Calculated properties

TiCr2Mo3N6 [#162]
functional: PBE
average DOS within approximately ±0.4 eV of the Fermi level: 0.503 states/eV per atom
electron spin polarization in an energy window around EF: 19.57 %
max. atomic spin moment ms: 1.047 Bohr magnetons

InAs, (110) thin film, ~13 Å thick, outermost As replaced by P
functional: PBE
ionization potential: 4.98 eV

InAl2Sb2As [#156], S on the Sb site (next to 4 Al), 1 of 8 replaced
functional: HSE06
remark: doubtful
net spin magnetisation per cell: 0.000 Bohr magnetons
max. atomic spin moment ms: 0.000 Bohr magnetons

wurtzite AlAs [P63mc], (10-10) surface, 6.9 Å film
functional: PBEsol
ionization potential: 5.43 eV
measured: AlAs (F-43m): ionisation energy = 6 eV

CoPtAuCu [#25]
functional: PBE
volume: 14.3 Å^3/atom

FeTeS [#31], (100)-oriented surface, 5.4 Å thick
functional: SevenNet-l3i5 (machine-learned potential)
surface energy per unit area: 0.65 J/m2

PbSbAsO6 [P312]
functional: MS2
remark: doubtful: it includes the strain energy of another functional's geometry
excess enthalpy over a mechanical mixture of P-31m PbAs2O6 and P-31m PbSb2O6: 13.32 meV per atom

ZrMoS4 [#51], neutral missing Zr atom, supercell size: 24 atoms
functional: GFN1-xTB (tight binding)
remark: doubtful: it relaxed to a cell whose proportions differ from the given one's by over 8%
average DOS within approximately ±0.4 eV of the Fermi level: 0.474 states/eV per atom

CdTe [I-4m2], Au substituting for Cd, under +0.75% of biaxial strain in the (001) plane, 1 in 16
functional: MACE-MPA-0+D3(BJ) (machine-learned potential)
remark: doubtful
ΔE_sub: 0.89 eV

Ag2CuSn [#11], (010)-oriented surface, 9.1 Å thick
functional: PBEsol
average DOS within approximately ±0.2 eV of the Fermi level: 0.260 states/eV per atom

AgCu2Al3 [C2]
functional: PBEsol
unit cell dimension a: 4.747 Å
b: 8.007 Å
c-axis lattice parameter: 4.674 Å
ρ: 6.136 g/cm3
average nearest-neighbour interatomic distance: 2.634 Å
β (conventional cell): 105.8 deg

W4Mo [#12]
functional: PBE
shortest interatomic distance: 2.752 Å

TiTaGe2Si2 [#22], (110)-oriented surface, 6.3 Å thick
functional: vdW-DF
remark: doubtful: it includes the strain energy of another functional's geometry
surface energy per unit area: 1.38 J/m2

CsICl2 [#166], (10-10)-oriented surface, 7.2 Å thick
functional: PBEsol
CBM depth below vacuum: 3.76 eV

ZnIn2S4, neutral In-on-Zn antisite in a sheet, supercell size: 28 atoms
functional: LDA
remark: doubtful
work function: 5.78 eV

HfWO4 [#123], neutral W-on-Hf antisite, supercell size: 24 atoms
functional: PBEsol
average outward relaxation of the first-neighbor shell around the defect: -0.037 Å
maximum displacement of a host atom from its unrelaxed position: 0.042 Å